Calculated properties

At the RPBE level, a single Mo adatom on Ru(0001) covered by one pseudomorphic Re layer (remark: not checked against measurements; the added element's arrangement is assumed) shows a hopping barrier along the easiest diffusion direction of 0.466 eV.